First-principles data

Ni3Si (Pm-3m), Ar at a vacancy trap on the Si sublattice, nearest neighbors of Ar: 12 Ni
functional: RPBE on rescaled r2SCAN geometries
remark: not checked against measurements; the lowest interstitial has a host atom off its site, which may take a high barrier to reach; in the undisturbed crystal it would dissolve less, bind to vacancies more strongly and perhaps move faster; the small cell strains the interstitial, raising its energy
binding energy of interstitial Ar to the vacancy (positive if they attract, without zero-point energy): 5.78 eV
binding energy of interstitial Ar to the vacancy (positive if they attract, with zero-point energy from r2SCAN): 5.79 eV

a-In-Zn-O (cation ratio In:Zn = 1:1), In atom (bonded to 5 O; 3.34 Å from the defect) at an O vacancy (charge +2; the missing O was bonded to 3 In and 1 Zn; nearest metals Zn at 1.8 Å, In at 2.5 Å, In at 2.7 Å, In at 2.7 Å and Zn at 3.0 Å)
functional: r²SCAN
remark: such values missed their lab check, which had only other elements; a learned potential made the glass; includes a lasting rearrangement of the glass
quadrupole coupling C_Q of ¹¹⁵In: -99 MHz
field-gradient asymmetry η: 0.70

HfZrO4 (Pc), nearest-neighbor La(Hf)–Ga(Hf) pair, polar orthorhombic phase, Hf and Zr in alternate (001) planes, charge -1, spin 1/2, about C1 symmetry, nucleus: O with 1 O at 2.09 Å, 1 Hf at 2.13 Å and 2 Zr at 2.15 to 2.24 Å, with the most spin
functional: HSE
remark: this charge is never the stable one
net p spin on the atom (in its PAW sphere): 0.441 electrons

O-vacancy center plus extra H in the near-interface region of the SiO2/Si(001) structure, at a depth of 0.3 Å in the Si from interface 1
functional: HSE
remark: one site in one model; its depth differs with its charge; this method missed its lab check
transition level above valence band of Si (+1/0): 0.71 eV
transition level above valence band of Si (0/-1): 0.97 eV

ZrN (Fm-3m), Ta randomly substituted for Zr, 12.0 defects per 100 lattice sites, i.e. 24% of the Zr sublattice, static lattice, directionally averaged
functional: r2SCAN + Kubo-Greenwood on PBEsol geometries
remark: spin-orbit coupling, which is left out, could raise it
residual resistivity: 8.2 μΩ cm
residual resistivity per defect concentration: 0.68 μΩ cm per % of sites

amorphous InGaZnO4 quenched at 270 K/ps, 15 O atoms (those within 4 Å of the defect) at an O vacancy holding one H (charge -1; as H on metal; the missing O was bonded to 1 In, 1 Ga and 2 Zn; nearest metals Ga at 1.7 Å, Zn at 1.9 Å, In at 2.1 Å, Zn at 2.2 Å and Zn at 3.4 Å)
functional: r²SCAN
remark: not checked against measurements; a learned potential made the glass; metals trap two of the electrons, and in HSE06 such forms are almost never as stable as charge +1; without the cell's charged background, about 0.2 eV higher per unit of positive charge
mean initial-state O 1s binding-energy shift (relative to the same atoms without the defect): -0.09 eV

SiH3CH3 adsorbed on the CH3-precovered Si-terminated CoSi2(111) surface (5.4 CH3/nm²), 1.12 nm² surface supercell
functional: RPBE//rev-vdW-DF2
remark: the same calculation in rev-vdW-DF2 missed its lab check on clean surfaces; the surface itself rearranges
adsorption energy (negative if bound): 0.22 eV
change in adsorption energy from the clean surface (positive if weaker): 0.08 eV

the aqueous equilibrium [Ru(OH)4(H2O)2] + C6H8O7 ⇌ [Ru(C6H5O7)(OH)(H2O)2] + 3 H2O, ligand, in any protonation state: citrate
functional: PBE0-D3(BJ)/SMD//B3LYP-D4 with 12 explicit outer waters
remark: not checked against measurements, and ωB97M-V/SMD's mean absolute error on binding constants is 2.5 log units
log10 of the equilibrium constant at 25 °C: 9.9

N on O's site in a stack of monoclinic HfO2(010) between Mo(110) electrodes, 4.4 angstrom from the electrode's outer atomic plane at interface no. 1, inside monoclinic HfO2, bonding partners 3 Hf, 9.4×10¹³ per square centimetre
functional: r²SCAN
remark: one site in one model; only its sign was checked against measurements
shift of the electron barrier (positive if the effective work function rises): 0.27 eV

Ir(cod)Cp adsorbed on Ir(211), cod: 1,5-cyclooctadiene
functional: detailed balance with unit sticking on RPBE//rev-vdW-DF2
remark: the same calculation in rev-vdW-DF2 missed its lab check on binding energies; an adsorbate's ring lies on the surface, and has nearly left its metal
log10 of the desorption rate constant in s⁻¹ (200 °C): 5.8
log10 of the desorption rate constant in s⁻¹ (300 °C): 8.1
log10 of the desorption rate constant in s⁻¹ (400 °C): 9.7

gaseous VEtCl3, name: trichloro(ethyl)vanadium
functional: binary-encounter-Bethe (BEB) theory on G0W0 levels//ωB97X-D3(BJ)
remark: not checked against measurements
total electron-impact ionization cross section at 70 eV: 19.6 Å²
total electron-impact ionization cross section at 100 eV: 19.0 Å²
total electron-impact ionization cross section at 200 eV: 15.0 Å²
total electron-impact ionization cross section at 500 eV: 8.78 Å²
total electron-impact ionization cross section at 1000 eV: 5.31 Å²

carbon on the silicon site near the interface of SiO2 with the polar faces of 4H-SiC (model 3), 3.2 Å inside 4H-SiC from interface 1, where its Si face (0001) meets SiO2, site bonded to 4 C
functional: HSE
remark: one site in one model; this method missed its lab check
isotropic C-13 hyperfine coupling of the atom with the most spin (charge state +1): 62.9 MHz